Simulation summary

VMo$_3$ (space group Fm-3m)
functional: r²SCAN+SOC
formation energy: -0.1 eV per atom

V2MnSn5Si (space group C2)
functional: DFT-PBEsol
formation energy: 0.1 eV per atom

Ni$_3$Pd$_2$Ag$_3$ (space group C2)
functional: MACE-MPA-0 (machine-learned potential)
formation energy: 0.2 eV per atom

ordered Cd$_{0.5}$Hg$_{0.5}$O (space group Pmmn)
functional: MACE-MPA-0 (machine-learned potential)
remark: doubtful: it includes the strain energy of another functional's geometry
formation energy: -0.7 eV per atom

Sr$_2$Pd$_3$ZnAlGa$_3$ (space group Cm)
functional: hybrid DFT (HSE06)
formation energy: -0.7 eV per atom

MgSc$_5$Pt$_4$ (space group P4/mmm)
functional: PET-MAD-S 1.6 (machine-learned potential)
formation energy: -1.1 eV per atom

ordered BaRuAs$_{0.25}$P$_{0.75}$ (space group I4mm)
functional: r²SCAN+SOC
formation energy: -0.9 eV per atom

La$_2$YLu$_3$O$_9$ (space group P3m1)
functional: rev-vdW-DF2
remark: doubtful: it includes the strain energy of another functional's geometry
formation energy: -3.7 eV per atom

Ga$_4$SiO$_8$ (space group C2/m)
functional: DFT-PBEsol
formation energy: -2.1 eV per atom

Ti$_5$In$_2$Bi (space group I4/mmm)
functional: PET-OMat-S (machine-learned potential)
formation energy: -0.1 eV per atom

La6Pt4NiAuIn6 (space group P-62m)
functional: PET-OMat-S (machine-learned potential)
formation energy: -0.9 eV per atom

Pt$_3$Pd (space group P6$_3$/mmc)
functional: r²SCAN+SOC
formation energy: 0.0 eV per atom

NaLiTe (space group Pnma)
functional: PET-MAD-S 1.6 (machine-learned potential)
formation energy: -1.2 eV per atom

CsRbH$_2$BrCl$_3$ (space group C2)
functional: hybrid DFT (HSE06)
formation energy: -1.3 eV per atom

TiTa$_4$C$_4$ (space group I4/m)
functional: hybrid DFT (HSE06)
remark: doubtful: it includes the strain energy of another functional's geometry
formation energy: -0.8 eV per atom

ordered Hf$_{0.5}$Zr$_{0.5}$S$_{1.25}$Te$_{0.75}$ (space group Pm)
functional: r²SCAN+D3(BJ)-ATM
formation energy: -1.5 eV per atom

V3SnSe8 (space group P-3m1)
functional: r²SCAN+D3(BJ)
formation energy: -0.7 eV per atom

CrRu3Al2 (space group Cmmm)
functional: DFT-PBEsol
formation energy: -0.4 eV per atom

HfZrMoS$_6$ (space group P312)
functional: rev-vdW-DF2
formation energy: -1.3 eV per atom

Sc$_3$MnNi$_2$ (space group P4/mmm)
functional: MACE-MPA-0 (machine-learned potential)
formation energy: -0.3 eV per atom

V$_5$WRu$_4$ (space group P4/mmm)
functional: SevenNet-l3i5 (machine-learned potential)
formation energy: -0.2 eV per atom

Ba2Bi2LiAgS2Se4 (space group Amm2)
functional: PBEsol+D3
remark: doubtful: it includes the strain energy of another functional's geometry
formation energy: -1.1 eV per atom

YTaN$_2$ (space group P6$_3$/mmc)
functional: vdW-DF3-opt1
remark: doubtful: it includes the strain energy of another functional's geometry
formation energy: -1.7 eV per atom

Hf3Ni2Si3Ge (space group Cm)
functional: DFT (r2SCAN)
formation energy: -0.7 eV per atom

ordered PbS$_{0.6}$Se$_{0.4}$ (space group C2/m)
functional: r²SCAN+SOC
remark: doubtful: it includes the strain energy of another functional's geometry
formation energy: -0.6 eV per atom

CdPb$_3$Ta$_4$O$_{14}$ (space group R-3m)
functional: DFT (r2SCAN)
formation energy: -2.5 eV per atom

CdZn2SeTe2 (space group I-4m2)
functional: r²SCAN+D4
formation energy: -0.6 eV per atom

zinc-blende HgSe (space group F-43m)
functional: DFT (r2SCAN)
formation energy: -0.3 eV per atom
experiment: formation enthalpy = -57 kJ/mol (α, 298.15 K, third-law evaluation, uncertainty 20, torsion-effusion vapour pressure)

RbGeF$_2$Cl (space group P2$_1$/m)
functional: DFT-PBEsol
formation energy: -2.1 eV per atom

Sc$_2$PdZn$_6$ (space group C2/m)
functional: OFR2
remark: doubtful: it includes the strain energy of another functional's geometry
formation energy: -0.4 eV per atom

AlPtNi12Cu2 (space group I4/mmm)
functional: hybrid DFT (HSE06)
remark: doubtful: it includes the strain energy of another functional's geometry
formation energy: -0.2 eV per atom

HfZrVTe$_2$Se$_4$ (space group P1)
functional: rVV10
formation energy: -0.9 eV per atom